Computed values

At the r2SCAN level, an O atom (bonded to 2 In and 2 Ga at 1.90 to 2.26 Å) in low-density a-InGaZnO₄ model with ρ = 5.53 g·cm⁻³ (quenched structure 8, no defects) (remark: such values missed their lab check; a learned potential made the glass) shows a ¹⁷O quadrupolar coupling constant C_Q of 2.23 MHz and an asymmetry ηQ of the quadrupole coupling tensor of 0.38.